Simulation summary

Formula & Symmetry & Case & Functional & Strain energy Es [meV atom⁻¹] & σ (uniaxial, tension positive) [GPa] \\
\hline
ordered Ba₀.₅Sr₀.₅TiO₃ & No. 123 & -3% uniaxial strain along [001] & PET-OMat-S (machine-learned potential) & 9.469 & -8.275 \\